{"formula": "Ti₃S₂Se₄", "sg": "P3̄m1", "case": "same cell size and shape as Ge₃S₂Se₄", "xc": "HSE06 hybrid DFT", "computed E_gap [eV]": 0.0}
{"formula": "Ti₂Ni₂GeSi", "sg": "P4mm", "xc": "HSE06 hybrid DFT", "computed E_gap [eV]": 0.0}